First-principles data

* Co(0001) at zero adsorbate coverage, etch step CH3Cl(g) → CH3 (on 3 Co) + Cl (on 3 Co) (CH3Cl breaking its C-Cl bond), 0.84 nm² supercell: r²SCAN+rVV10 ΔZPE_ads (before reaction) 0.03 eV, zero-point contribution to the reaction energy, referenced to the separated reactants and taken to the product -0.07 eV
* hydroxylated α-cristobalite SiO2(101) (single silanols, 4.9 OH/nm²), Sb atom (in C6H18BiClSbSi2; bonded to 2 Si and Bi) of the adsorbed product of the step O-BiCl2* + Sb(SiMe3)3 → O-BiCl(Sb(SiMe3)2)* + SiMe3Cl (earlier: BiCl3 binds at O-H and loses Cl as HCl), θ = 0.61 nm⁻²: PBEsol ΔSCF on r²SCAN+rVV10 geometries (remark: its lab check passed, but had no case like this; its calibration, in a metal, may not carry over; the product may have lower forms; less sure, as electrons probably drifted into a level that the hole pulls down) Sb 3d5/2 binding energy (referenced to the vacuum level of the adsorbate-free surface, calibrated to one measured line) 533.23 eV